Simulation summary

1. tetragonal Nb1 Te4 (P4/mcc, #124), r²SCAN geometry: DFT-PBEsol (remark: without dispersion, so weakly bound layers or chains may lie too far apart) specific Sharvin conductance, (001) plane 0.254 ×10¹⁵ S/m², specific Sharvin conductance, (100) plane 0.114 ×10¹⁵ S/m², specific Sharvin conductance, (110) plane 0.116 ×10¹⁵ S/m², specific Sharvin conductance, (101) plane 0.204 ×10¹⁵ S/m², specific Sharvin conductance, (111) plane 0.178 ×10¹⁵ S/m²
2. antipolar orthorhombic (Pbca) Hf0.75Zr0.25O2 with uncompensated vacancies on 4.69% of the O sites, stress-free, one quasi-random Hf24Zr8O61 cell: DFT (LDA) (remark: not checked against measurements) relative energy (polar Pca2_1 phase = 0) -17.7 meV per formula unit
3. TiN(100) (clean surface), N atom (in N2; bonded to N, and to Ti of the surface) of reacted N2O (split into N2 (on Ti) and O (on Ti)), adsorbate coverage of 0.86 per nm²: PBEsol ΔSCF on r²SCAN+rVV10 geometries (remark: not checked against measurements; other products may be lower) core-level N 1s binding-energy shift (relative to N bonded to N and O in gaseous N2O, after adding the adsorbate-free surface's work function) -9.14 eV
4. non-crystalline InGaZnO₄, In atom (bonded to 5 O; 3.91 Å from the defect) at an O vacancy holding two H (charge +2; as one H on metal and a hydroxyl; the missing O was bonded to 1 In, 1 Ga and 1 Zn; nearest metals Zn at 1.9 Å, Ga at 2.0 Å, In at 2.5 Å, Ga at 2.7 Å and Ga at 3.1 Å): DFT (r2SCAN) (remark: not checked against measurements; a learned potential made the glass; without the cell's charged background, about 0.2 eV higher per unit of positive charge; with the core hole its sign may differ) In 1s binding energy shift in the initial-state approximation, relative to the In mean in the pristine film 0.17 eV, initial-state ΔBE(In 1s) vs. the same atom without the defect 0.08 eV
5. the reaction Ir(C2H5)(CO)3* + H* → Ir(CO)3* + C2H6* on Al/Ir-terminated IrAl(110): harmonic transition-state theory on rev-vdW-DF2 (remark: this method missed its lab check on barriers) log10 of the forward rate constant in s⁻¹ at 200 °C, per site at unit coverages 1.8, log10 of the forward rate constant in s⁻¹ at 300 °C, per site at unit coverages 3.6, log10 of the forward rate constant in s⁻¹ at 400 °C, per site at unit coverages 5.0, common logarithm of the rate constant of the back reaction in s⁻¹ per site, at 300 °C and unit coverages 2.1
6. hydroxylated α-cristobalite SiO₂(101) with 4.9 single silanols per nm², reaction O-Hf(NEtMe)3* + H2Se → O-Hf(NEtMe)2(SeH)* + HNEtMe (co-reactant's ligand exchange; following O-H* + Hf(NEtMe)4 → O-Hf(NEtMe)3* + HNEtMe; the grafted Hf is bonded to one O and one OH of the surface), cell cross-section 1.63 nm² parallel to the surface: r²SCAN+rVV10 (remark: this method missed its lab check on barriers; a lower path may exist; other bonds change too) reverse activation energy from the adsorbed products 0.74 eV
7. clean (0001) surface of ruthenium, reaction [C4H7O]* + Hf(NMe2)4 → NMe2* + [C4H7O]Hf(NMe2)3* (Hf(NMe2)4 = tetrakis(dimethylamido)hafnium) at a full inhibitor layer of butanal (bound by butanal → C4H7O* + ½ H2; 3.8 per nm²), less one molecule per cell,, cell footprint 1.57 nm²: optB88-vdW//r²SCAN+rVV10 (remark: not checked against measurements) energy change of reaction from isolated reactants to adsorbed products -1.70 eV
8. rutile TiO2 (P42/mnm), Mg on Ti's site: DD-RSH-CAM ε(2-/0) − E_v 0.81 eV, E_c − ε(2-/0) 3.28 eV
9. amorphous oxide with a metal composition of In:Ga:Zn = 2:1:1, In atom (bonded to 5 O; 2.78 Å from the defect) at an O vacancy (charge +2; the missing O was bonded to 3 In and 1 Zn; nearest metals In at 2.1 Å, In at 2.4 Å, Zn at 2.5 Å, In at 2.8 Å and Zn at 3.1 Å): DFT (r2SCAN) (remark: such values missed their lab check, which had only other elements; a learned potential made the glass; includes a lasting rearrangement of the glass) ¹¹⁵In nuclear quadrupole coupling constant (C_Q) 233 MHz, asymmetry parameter of the nuclear quadrupole interaction 0.89
10. tetragonal Hf1 O4 Si1 (I4₁/amd, #141), Y substitutional on Hf (Y_Hf), defect charge of -1: DFT (r2SCAN) (remark: such values missed their lab check, which had only other elements; the frozen core may make Hf's shifts 10 to 20% too large) initial-state Hf 4f core-level binding-energy shift relative to the perfect crystal, averaged over 4 atoms 3.6 Å from the defect center -0.34 eV
11. amorphous oxide of In and Zn in the atomic ratio 1:3, O atom (bonded to 1 In and 3 Zn; 3.54 Å from the defect) at an O vacancy (charge 0; the missing O was bonded to 2 In and 2 Zn; nearest metals Zn at 1.6 Å, In at 2.0 Å, Zn at 2.2 Å, In at 2.6 Å and Zn at 2.7 Å): HSE06 on r²SCAN geometries (remark: such values missed their lab check; a learned potential made the glass; it may ionize in a larger cell) ¹⁷O C_Q -2.50 MHz
12. surface reaction CHOH_ads → CH_ads + OH_ads over Mo(321): optB88-vdW//rev-vdW-DF2 (remark: not checked against measurements) ΔE_r (each adsorbed species calculated separately) -2.32 eV
13. gas-phase reaction SbH2Ph → SbH2 + Ph: a collision-limit estimate on PBE0-D3(BJ) (remark: not checked against measurements) log10 of an upper bound on the high-pressure rate constant in s⁻¹ at 200 °C -12.2, log10 of an upper bound on the high-pressure rate constant in s⁻¹ at 300 °C -7.0, log10 of an upper bound on the high-pressure rate constant in s⁻¹ at 400 °C -3.3
14. HfO2 (Pca21), Ru on Hf's site, with the pure elements as reservoirs: hybrid DFT (HSE06) (remark: a hybrid suits this metal reservoir poorly; not checked against measurements) formation energy for E_F in the middle of the band gap 8.62 eV, q minimizing the formation energy E_f(q) at E_F = E_g/2 above the VBM -1 e, ΔE_f(q = +3) with the Fermi energy at the VBM 6.42 eV, ΔE_f(q = +2) with the Fermi energy at the VBM 6.44 eV, ΔE_f(q = +1) with the Fermi energy at the VBM 7.08 eV, ΔE_f(q = 0) with the Fermi energy at the VBM 8.95 eV
15. zinc-blende SiGe (F-43m), Y on Si's site, an ordered alloy, net spin 1 μB at charge 0 and 0 μB at charge -1: DD-r²SCAN (remark: such values missed their lab check) ΔE_rel at q = 0, initial geometry q = -1 0.19 eV, HR factor, q = 0, starting at the q = -1 geometry 25, effective mode energy in charge state 0, one-dimensional 0/-1 configuration coordinate 7 meV, ΔE_rel at q = -1, initial geometry q = 0 0.13 eV, HR factor, q = -1, starting at the q = 0 geometry 13, effective mode energy in charge state -1, one-dimensional 0/-1 configuration coordinate 10 meV
16. gas-phase ion-pair formation e⁻ + AuMe(PH3) → AuMe⁻ + PH3⁺ + e⁻: B2GP-PLYP-D3(BJ)//ωB97X-D3(BJ) (remark: not checked against measurements) thermochemical threshold at 0 K 10.64 eV
17. 4H-SiC, In substitutional on C (In_C), 4H polytype, hexagonal carbon site, q = +1, 2 unpaired spins: HSE06 (partly with r²SCAN force constants) + T-matrix (remark: not checked against measurements; the defect's scattering is probably a little low; a weak resonance can come from the cell's size; leaves out scattering by the defect's spin or reorientation; from a small supercell, whose images affect the defect strongly) frequency of resonant phonon scattering 3.1 THz
18. decomposition of adsorbed CH₂NH to adsorbed CHNH and adsorbed H on the silicon-terminated (101̄1) face of hexagonal MoSi₂: harmonic transition-state theory on RPBE//rev-vdW-DF2 log10 of the rate constant of the forward reaction in s⁻¹ at 200 °C 3.0, log10 of the rate constant of the forward reaction in s⁻¹ at 300 °C 4.7, log10 of the rate constant of the forward reaction in s⁻¹ at 400 °C 6.0, common logarithm of the rate constant of the back reaction in s⁻¹ per site, at 300 °C and unit coverages 4.7, log₁₀ of the surface reaction probability per collision from the gas phase at 300 °C -2.5
19. m-Hf₀.₅Zr₀.₅O₂ (010) slab in vacuum (P21/c, 6 cation layers), alternating Hf and Zr planes, 4 H₂O adsorbed per 27 Å² cell on each surface: r²SCAN+rVV10 (remark: not checked against measurements; some molecules are loosely bound and turn easily; sensitive to the arrangement of H) cation Bader charge averaged over cation layer 1 (layer 1 at the face with the higher vacuum level) 2.68 e, cation Bader charge averaged over cation layer 2 (layer 1 at the face with the higher vacuum level) 2.66 e, cation Bader charge averaged over cation layer 3 (layer 1 at the face with the higher vacuum level) 2.66 e, cation Bader charge averaged over cation layer 4 (layer 1 at the face with the higher vacuum level) 2.66 e, cation Bader charge averaged over cation layer 5 (layer 1 at the face with the higher vacuum level) 2.66 e, cation Bader charge averaged over cation layer 6 (layer 1 at the face with the higher vacuum level) 2.69 e
20. the gas-phase dissociation Ge(OH)(acac) → Ge(acac) + OH, acac: acetylacetonato: B2GP-PLYP-D3(BJ)//ωB97X-D3(BJ) (remark: not checked against measurements) bond dissociation energy at 0 K 4.46 eV
21. amorphous oxide of Ga and Zn in the atomic ratio 1:5, Ga atom (with a share of the trapped electrons; neighbours O at 1.81, 1.87 and 1.90 Å; nearest metal Zn at 2.40 Å; 4.15 Å from the defect) at interstitial H (charge -1; as a hydroxyl; nearest metals Zn at 2.2 Å, Ga at 2.3 Å, Zn at 2.5 Å, Zn at 2.6 Å and Zn at 2.7 Å): DFT (r2SCAN) (remark: not checked against measurements; a learned potential made the glass; metals trap two of the electrons, and in HSE06 such forms are almost never as stable as charge +1; includes a lasting rearrangement of the glass; without the cell's charged background, about 0.2 eV higher per unit of positive charge; with the core hole its sign may differ) Ga 1s binding energy shift in the initial-state approximation, relative to the Ga mean in the pristine film -0.59 eV, initial-state ΔBE(Ga 1s) vs. the same atom without the defect -1.13 eV
22. oxygen interstitial near the heterointerface of an amorphous Al₂O₃ film on amorphous InGa₃Zn₂O₈, 0.9 Å into the amorphous InGa3Zn2O8 from interface 2, bonded to 1 Al + 1 In + 1 O at charge +2, bonded to 1 Ga + 1 In + 1 Zn at charge -2: HISS (remark: one site in one model; not converged with the cell's size; the same calculation in HSE06 missed its lab check) +2/0 CTL referenced to the VBM of amorphous InGa₃Zn₂O₈ 1.28 eV
23. amorphous oxide with a metal composition of In:Ga:Zn = 1:2:1, Ga atom (neighbours O at 1.87, 1.87, 1.90, 1.92 and 2.17 Å; nearest metal Zn at 3.08 Å; 4.19 Å from the defect) at an O vacancy (charge +1; the missing O was bonded to 3 Ga; nearest metals Ga at 1.7 Å, Ga at 2.7 Å, Ga at 3.2 Å, Zn at 3.3 Å and Zn at 3.4 Å): LAK on r²SCAN geometries (remark: not checked against measurements; a learned potential made the glass; the isotropic part lacks core polarization; this form is never the stable one in HSE06) ⁶⁹Ga isotropic hyperfine coupling constant 57.4 MHz, smallest-magnitude ⁶⁹Ga A-tensor principal value 56.0 MHz, principal ⁶⁹Ga HFCC (middle in magnitude) 56.8 MHz, ⁶⁹Ga hyperfine principal value (largest in magnitude) 59.2 MHz
24. amorphous Si3N4 with 4.3 NH2 and 4.3 NH per nm², reaction [C5HF6O2]* + MoCl5 → Cl* + [C5HF6O2]MoCl4 at a full inhibitor layer of hexafluoroacetylacetone (enol) (bound by Hhfac + NH2* → C5HO2F6* + NH3; 1.7 per nm²), 1.16 nm² cell, gas at 10 Pa: transition-state theory on optB88-vdW//r²SCAN+rVV10 (remark: not checked against measurements; a higher saddle may lie on the way; its edge-sharing tetrahedra may be unusually reactive; one patch of a glass that a learned potential made; the slab has a lower form; with estimated vibrations) log10(net TOF / s⁻¹) at 250 °C, without competing reactions -15.9, log10(net TOF / s⁻¹) at 400 °C, without competing reactions -12.7, log10(net TOF / s⁻¹) at 550 °C, without competing reactions -10.6